Simulation summary

Ba6AsS4 [Cmcm] was studied in r²SCAN+rVV10 (remark: metallic, and in good metals electrons carry most of the heat), where its B/G ratio equals 1.84, its longitudinal sound velocity v<sub>L</sub> equals 3.77 km/s, its shear sound velocity equals 2.12 km/s, its mean acoustic wave velocity equals 2.36 km/s, its Debye temperature equals 215 K and its glass limit of κ<sub>lat</sub> equals 0.42 W/m·K.
RbVO2(IO3)2 [P-1] was studied in r²SCAN, where its elastic stiffness constant C<sub>44</sub> equals 14.2 GPa, its elastic stiffness constant C<sub>55</sub> equals 15.3 GPa, its elastic stiffness constant C<sub>66</sub> equals 16.1 GPa, its elastic stiffness constant C<sub>14</sub> equals -3.2 GPa, its elastic stiffness constant C<sub>15</sub> equals -0.7 GPa and its elastic stiffness constant C<sub>16</sub> equals 1.2 GPa.
La6Ir4Ag [Cmcm] was studied in r²SCAN, where its 4d-projected electron count per Ag site in the occupied bands equals 9.8 and its Ag 4d-band center vs. E<sub>F</sub> (occupied states) equals -5.08 eV.
Within r²SCAN, NpSiH [Cmcm] is found to have an electric field gradient V<sub>zz</sub> at Si of -2.67 ×10²¹ V/m², a η<sub>Q</sub>(Si) of 0.71, an electric field gradient V<sub>zz</sub> at H of -0.17 ×10²¹ V/m², a η<sub>Q</sub>(H) of 0.02, an unsigned quadrupole coupling constant (QCC) of H of 0.012 MHz and a highest NQR transition frequency for H of 0.009 MHz.
Within r²SCAN, the Mg-Hf-Pd compound Mg<sub>2</sub>HfPd<sub>2</sub> [Cmmm] is found to have an imaginary part of the interband dielectric function at 0.5 eV of 51, an imaginary part of the interband dielectric function at 0.75 eV of 36, an imaginary part of the interband dielectric function at 1 eV of 27, an imaginary part of the interband dielectric function at 1.25 eV of 20, an imaginary part of the interband dielectric function at 1.5 eV of 15 and an imaginary part of the interband dielectric function at 2 eV of 8.5.
C<sub>2</sub>H<sub>6</sub>N<sub>2</sub>S [P-1] was studied in r²SCAN+rVV10, where its effective mass of holes in a direction inclined at 3° to [011] equals 2.7 m_0, its hole mass 11° off the bc-plane normal equals 3.9 m_0 and its effective mass of holes in a direction inclined at 12° to [01−1] equals 8.4 m_0.
Within r²SCAN, the Mg-Pd-Zn compound Mg<sub>2</sub>PdZn<sub>6</sub> [C2/m] is found to have a bulk modulus K of 80 GPa.
Within r²SCAN, Ni12AgSb3 [P4/mmm] is found to have a volume magnetization μ<sub>0M</sub> of 0.078 T and a spin polarization at the Fermi level of -33 %.
BaSeF<sub>6</sub> [R-3m] was studied in r²SCAN, where its 5p-projected electron count per Ba site in the occupied bands equals 6.0, its occupied Ba 5p band centre relative to the VBM equals -11.46 eV, its 4p-projected electron count per Se site in the occupied bands equals 1.6, its occupied Se 4p band centre relative to the VBM equals -6.69 eV, its 2p-projected electron count per F site in the occupied bands equals 5.5 and its occupied F 2p band centre relative to the VBM equals -3.72 eV.
Within r²SCAN shifted to the HSE06 gap, Cs3VO2(SO4)2 [P2/c] is found to have a zero-frequency electronic refractive index of 1.61, an optical dielectric constant of 2.59, a real refractive index (589 nm) of 1.63, a long-wavelength refractive-index anisotropy of 0.036, a refractive-index anisotropy at 589 nm of 0.039 and an Abbe value of 47.
Within r²SCAN, the calcium yttrium selenide Ca<sub>3</sub>Y<sub>5</sub>Se<sub>8</sub> [R-3m] is found to have a reflectance dip wavelength of 510 nm and a R at the reflectance dip of 5 %.
Within r²SCAN, Ba2Au6SnSb [C2/m] is found to have an imaginary part of the interband dielectric function at 3 eV of 7.6 and an imaginary part of the interband dielectric function at 5 eV of 4.9.